Calculated properties

Calculations on a Cl atom (bonded to Zr; one of 4 alike) of intact adsorbed ZrCl4 on non-crystalline Si3N4 with 4.3 F and 4.3 NH terminations per nm² (adsorbed at a surface density of 0.86 × 10¹⁴ per cm²) with PBEsol ΔSCF on r2SCAN+rVV10 geometries (remark: its lab check passed, but had no case like this; one small patch, and a learned potential made the glass; the surface is metastable, as it has a lower form) yield a Cl 2p3/2 core-level binding energy (CLBE, from the surface's pre-adsorption vacuum level, aligned to one measured peak) of 203.87 eV.
With ωB97X-D3(BJ), we obtain for the transition state for the gas-phase protolysis reaction B(CH3)(OCH3)2 + CH3OH → B(OCH3)3 + CH4 (on the S = 0 spin surface) an interatomic distance R(H-C) of the incipient bond of 1.43 angstrom and a BO_Mayer(H–C) of the forming bond of 0.39.
Calculations on a surface O atom (bonded to Ir, and to C of the adsorbate; 0.9 Å above the adsorbate-free surface's top heavy atom) beside intact adsorbed CF3 on Ir(111), with a quarter layer of O in fcc hollows (2×2) (coverage 0.98 per nm²) with r2SCAN ΔSCF on r2SCAN+rVV10 geometries (remark: its lab check passed, but had no case like this; a bond of the surface opens) yield a BE(O 1s) relative to the Fermi edge with single-line experimental calibration of 531.02 eV.
With HSE06, we obtain for Ta on Al's site in wurtzite AlN in P63mc (charge +1, spin 1/2, about Cs symmetry, nucleus: Ta with 5 N at 1.96 to 2.78 Å, part of the defect and with the most spin) (remark: transition-metal guests' couplings missed their lab check; the orbital term is left out, and may be large; the isotropic part lacks core polarization; in a test radical the isotropic part was over 25% off the all-electron value) an axial component b of the ¹⁸¹Ta hyperfine tensor (A∥ = A_iso + 2b) of -61.2 MHz.
With HSE06 ΔSCF on r2SCAN+rVV10 geometries, we obtain for a C atom (bonded to 3 H and In; 3.5 Å above the adsorbate-free surface's top heavy atom) of intact adsorbed InMe3 on ZrO2(-111) (monoclinic, hydroxylated, bridging OH at 4.5 nm⁻²) (adsorbed at a surface density of 0.75 × 10¹⁴ per cm²) (remark: its lab check passed, but had no case like this; a bond of the surface opens) a C 1s core-level binding energy (CLBE, from the surface's pre-adsorption vacuum level, aligned to one measured peak) of 287.91 eV.
Calculations on interstitial He (He_i) in Ni3Al in Pm-3m (ground-state configuration, He in 6-fold Ni coordination, gaseous He as reservoir) with RPBE on rescaled r2SCAN geometries (remark: not checked against measurements; run without spin, though r2SCAN would give the crystal moments) yield a dissolution energy neglecting zero-point vibrations of 4.32 eV and a solution energy including r2SCAN zero-point energy of 4.38 eV.
With r2SCAN+rVV10, we obtain for antipolar orthorhombic (Pbca) HfO2 with Y on 12.5% of the cation sites and compensating vacancies on 3.12% of the O sites, with the dopants clustered on neighbouring sites (stress-free, Hf28Y4O62 cell) an average Bader charge of Y of 2.24 e, an average Bader charge of Hf of 2.72 e and an average Bader charge of O of -1.37 e.
With HISS, we obtain for a B-substituted Si dangling-bond center (two C and one N back-bond neighbors) near the interface of nitrided SiO2 with the (11-20) face of 4H-SiC (0.7 Å from interface 1, 4H-SiC side) (remark: one site in one model; shallow levels aren't counted) a stable charge state across the 4H-SiC band gap of 0.00 e.
Calculations on the aqueous conversion of [Zn(C7H4O3)(H2O)4] (octahedral, singlet, ligand bound by 1 carboxyl O and 1 phenolic O) to [Zn(C7H5O3)(OH)(H2O)3] (trigonal bipyramidal, singlet, ligand bound by 1 carboxyl O, protonated at phenolic O) (balanced by liquid water; ligand, in any protonation state: salicylate) with PBE0-D3(BJ)/SMD//B3LYP-D4 with no outer waters (remark: not checked against measurements) yield a standard Gibbs energy change at 25 °C of 3.4 kJ mol⁻¹.
Calculations on B on C's site next to a vacancy of Si in 4H-SiC in P63mc (on the hexagonal site of C and the hexagonal site of Si, net spin 0 μB at charge +1 and 1 μB at charge 0) with DD-r2SCAN (remark: one charge is never the lowest (negative U); the same atoms are lower as another defect; the spin is unsure; it has rearranged away from the named sites) yield a (+/0) level relative to the valence band maximum of 2.34 eV and a (+/0) level's depth below the conduction band minimum of 1.16 eV.
Calculations on isolated V atom on substrate-free single-layer h-BN with a 21.8° misorientation tilt boundary of pentagons and heptagons having homonuclear N-N bonds with r2SCAN+rVV10 (remark: not checked against measurements) yield a trans-sheet penetration energy barrier measured from the deepest adsorption or binding site of 2.81 eV.
With PBEsol, we obtain for NiSi2 in Fm-3m (fluorite-type structure, in tension along [110], other stresses relaxed) (remark: past the first instability in r2SCAN) a true stress at 25% tensile strain of 19.1 GPa.
Calculations on gaseous Zn(NHtBu) (name: (tert-butylamido)zinc) with binary-encounter-Bethe (BEB) theory on G0W0 levels//ωB97X-D3(BJ) (remark: not checked against measurements) yield an electron-impact total ionization cross section (TICS) at 50 eV of 16.5 Å², an electron-impact total ionization cross section (TICS) at 70 eV of 17.5 Å², an electron-impact total ionization cross section (TICS) at 100 eV of 17.2 Å², an electron-impact total ionization cross section (TICS) at 200 eV of 14.1 Å², an electron-impact total ionization cross section (TICS) at 500 eV of 8.66 Å² and an electron-impact total ionization cross section (TICS) at 1000 eV of 5.40 Å².
Calculations on the reaction Ta(NMe2)5 → Ta(NMe2)4* + NMe2* (dissociative adsorption) on bare α-quartz SiO2(0001), closed by siloxane bridges (1.44 nm² cell) with r2SCAN+rVV10 (remark: not checked against measurements; another bond may react more easily; may be largely strain) yield an E(product) − E(separated reactants) of 2.75 eV.
With HSE06 on r2SCAN geometries, we obtain for an O atom (bonded to 1 In, 1 Ga and 1 Zn; 2.62 Å from the defect) at interstitial H (charge -1; as H on metal; nearest metals Ga at 1.6 Å, Zn at 2.6 Å, Ga at 2.8 Å, Zn at 2.9 Å and In at 3.0 Å) in amorphous In-Ga-Zn oxide (In:Ga:Zn = 1:2:1) (remark: such values missed their lab check; a learned potential made the glass; usually not the lowest form at this charge; includes a lasting rearrangement of the glass; the sign means little, as η is near 1) a ¹⁷O quadrupole coupling C_Q (eQV_zz/h) of 5.37 MHz.
With r2SCAN+rVV10, we obtain for monoclinic (P21/c) ZrO2 with Ca on 6.25% of the cation sites and compensating vacancies on 3.12% of the O sites (clamped to the polar phase's (001) plane at +2% biaxial strain, in its own lowest orientation, one quasi-random Zr30Ca2O62 cell) a mean Born dynamical charge of Ca of 2.48 e, a mean Born dynamical charge of Zr of 5.24 e and a mean Born dynamical charge of O of -2.62 e.
Calculations on splitting of CCHCH2CCCHCHC* into CCH2CHC* and CCHCHC* on the (211) face of rhodium with preadsorbed oxygen at 5.6 × 10¹⁴ cm⁻² (in-plane cell area 1.07 nm²) with harmonic transition-state theory on r2SCAN+rVV10//rev-vdW-DF2 (remark: the same calculation in rev-vdW-DF2 missed its lab check on clean surfaces' barriers; the layer rearranges into a higher form than its reference, and a lower one may exist; the barrier may be too high, as the path starts above the reactants' lowest state; the saddle has no imaginary mode on a rigid slab; the surface itself rearranges; the search may have missed a lower arrangement of the layer; the slab's lower magnetic state isn't used) yield a log10 of the site-normalized backward rate constant in s⁻¹ at unit coverages, 300 °C of -2.4.
With HSE06, we obtain for an N vacancy near the interface of SiO2 on polar GaN surfaces (5.9 Å into the GaN from interface 2, the N face, (000-1), of GaN against SiO2, at a site bonded to 4 Ga, Fermi level at the VBM of GaN, against N2 molecules) (remark: one site in one model; not converged with the cell's size; not checked against measurements) a defect formation energy E_f for q = +3 of 0.11 eV.
Calculations on the dissociation of adsorbed MoO(CH2CHCH2) into adsorbed Mo(CH2CHCH2) and O on Mo(111) with rev-vdW-DF2 yield a molybdenum-oxygen distance in the activated complex (bond being broken) of 2.97 angstrom, a magnitude of the imaginary vibrational wavenumber at the saddle point, slab kept rigid of 132 cm-1, a net Bader charge of the adsorbate at the transition state of -1.34 e and a ZPVE correction to the forward barrier height of 0.02 eV.
With optB88-vdW//rev-vdW-DF2, we obtain for the reaction AlCl3* → AlCl2* + Cl* on Al-terminated θ-CuAl2(001) precovered with 2.2 hfac per nm² (1.83 nm² cell, hfac: hexafluoroacetylacetonate) (remark: the same calculation in rev-vdW-DF2 missed its lab check on clean surfaces' barriers; the surface itself rearranges; counts from the reactant's rearranged layer; the search may have missed a lower arrangement of the layer) a transition-state energy referenced to the vapour-phase reactant of -1.09 eV.
Calculations on Ru(acac)3 adsorbed on Ru(0001) precovered with 13.2 Al per nm² (1.59 nm² cell, acac: acetylacetonate) with rev-vdW-DF2 (remark: the surface itself rearranges; the search may have missed a lower arrangement of the layer) yield a shortest interfacial Ru–Al bond, adsorbate Ru to surface Al of 3.10 angstrom, a shortest interfacial C–Al bond, adsorbate C to surface Al of 2.10 angstrom, a shortest interfacial O–Al bond, adsorbate O to surface Al of 1.76 angstrom and a longest carbon-oxygen bond length in the adsorbate of 1.48 angstrom.
With B3LYP-D4/C-PCM, we obtain for Si-Ge bond oxidation of the SiGe model cluster Si(OH)3-GeH3 by aqueous peroxyacetic acid/HF (microsolvated by 3 additional waters, 1 M etchant with its components preassociated, oxidation via a stepwise route) (remark: this method missed its lab check; ωB97M-V's barriers for Ge and SiGe are far above those from measured etch rates) a Gibbs free energy increase at 25 °C between the two points that define the ωB97M-V barrier of 62.4 kJ mol⁻¹.
With optB86b-vdW on r2SCAN geometries, we obtain for vacancy-assisted Pt migration in Ru2Al3 in I4/mmm (solute Pt substituted for Al plus an Al vacancy as the starting pair, whose minimum-energy configuration has Pt on the Ru site, rich conditions bounded by the pure elements or by vacancies forming spontaneously, ignoring competing phases) (remark: the same calculation in r2SCAN missed its lab check; an upper bound; diffusion in real samples may be far faster) an activation energy of diffusion with equilibrium vacancies, Ru-rich of 2.54 eV and an activation energy of diffusion with equilibrium vacancies, Al-rich of 3.66 eV.
Calculations on layered hexagonal (held flat) GaN with Ca on 16.7% of the cation sites and Hf on 16.7% of the cation sites (clamped to the wurtzite phase's (0001) plane at -2% biaxial strain, one quasi-random Ga32Ca8Hf8N48 cell) with r2SCAN+rVV10 (remark: the same calculation in HSE06 missed its lab check) yield a calculated energy band gap (counting any defect levels) of 1.8 eV.
With r2SCAN+rVV10, we obtain for a gain peak (mostly the Ge-H stretch of GeH3 bonded to Ge) in the infrared difference spectrum (after less before, reacting groups only, field normal to the surface, 20 cm-1 line width) of the step Ge2H6(g) → GeH3* + GeH3* (at two bonded surface atoms (bare Ge and bare Ge)) on otherwise hydrogen-covered silicon (110) face (in-plane cell area of 1.3 nm²) (remark: the product may have lower forms) a harmonic vibrational wavenumber ν̃ of 2163 cm-1.
With DD-r2SCAN, we obtain for the Ta-C pair (TaHf–CO) in monoclinic HfO2 (global-minimum configuration found for each charge state) (remark: not checked against measurements) a ΔV_rel (q = -2, EF = EV) of 8.4 Å3 and a relaxation volume (charge state -2, electron reservoir at the CBM) of 5.9 Å3.
With RPBE//r2SCAN+rVV10, we obtain for the ligand transfer F* + AlCl(CH3)2 → Cl* + AlF(CH3)2, which hands Cl to a top La atom (originally bonded to 9 F; already with 1 Cl in place of as many F) on LaF3(0001) (1.33 nm² cell) (remark: not checked against measurements) an energy of the most strongly bound state found relative to the separated reactants of -0.86 eV.
With RPBE//rev-vdW-DF2, we obtain for the reaction SiCl2N(CH3)2* → N(CH3)2* + SiCl2* on Sc/Si-terminated ScSi(010) (axes c < a < b) (remark: further bonds break past the saddle) a forward barrier Ea,fwd, referenced to the adsorbed reactant of 0.86 eV.
Calculations on an In atom (bonded to 4 O; 3.73 Å from the defect) at interstitial H (charge -1; as H on metal; nearest metals In at 1.8 Å, In at 2.7 Å, Zn at 2.9 Å, In at 2.9 Å and Zn at 3.5 Å) in amorphous indium zinc oxide with an atomic In:Zn ratio of 1:1 with LAK on r2SCAN geometries (remark: such values missed their lab check, which had only other elements; a learned potential made the glass; the structure isn't a minimum in HSE06; usually not the lowest form at this charge) yield a QCC C_Q for In-115 of 306 MHz.
Calculations on polar Pca2₁ Hf0.5Zr0.5O2 with cation-site fractions of 6.25% La and 6.25% P (stress-free cell, one SQS of composition Hf14Zr14La2P2O64, uniform +P to -P reversal, polar ↔ spacer layers) with r2SCAN+rVV10 (remark: not checked against measurements; the polar phase is strongly distorted; a more distorted form of the stress-free polar phase is lower) yield a ferroelectric switching barrier of 30.1 meV per formula unit, an end-point energy difference of the switching path (final minus initial) at fixed dopant arrangement of 12.0 meV per formula unit and a c-axis spontaneous polarization, half the polarization change on switching of 42.7 μC cm⁻².
With rev-vdW-DF2, we obtain for an ordered monolayer of the thiol C18H38S (R-SH → RS* + ½ H2, R = octadecyl) on adsorbate-free NiAl(110) (remark: this kind of calculation missed its lab check) a molecular surface concentration (3.46 or 4.33, whichever has the lower energy per molecule) of 3.46 molecules/nm².
Calculations on an F atom (in F4W; bonded to W) of reacted WF6 (split into F4W (on Ta) and 2 × F (on Ta)) on bare Ta(110) (coverage 0.81 per nm²) with r2SCAN on r2SCAN+rVV10 geometries (remark: other products may be lower) yield a ground-state Bader charge of F of -0.64 e, a QTAIM charge of F in the presence of the core hole, including the hole's charge of 0.01 e and an adsorbate Bader electron gain in the core-hole state (overstates charge transfer) of 0.81.